Relaxed structures from a DFT study of the gas-phase protolysis RhCl(CO)2 + HBr → RhBr(CO)2 + HCl

They can include metastable forms and fragments. Learned potentials proposed many of the starting structures.

The products' complex (1 Br, 2 C, 1 Cl, 1 H, 2 O and 1 Rh atoms, singlet), relaxed in ωB97X-D3(BJ):
8
pbc="F F F"
Rh 0.006 -0.016 0.064
C -1.184 1.388 -0.09
O -1.919 2.252 -0.156
C 0.294 -0.067 -1.788
O 0.471 -0.102 -2.911
Cl 1.531 -1.864 0.577
Br -0.326 -0.006 2.497
H 1.127 -1.586 1.807
